With a calculation of the electrons' pair interaction (RPA screening on LDA's bands, with Morel-Anderson retardation), we obtain for PdY3 (space group #62) a μ* (ħω_ph = 25 meV) of 0.15.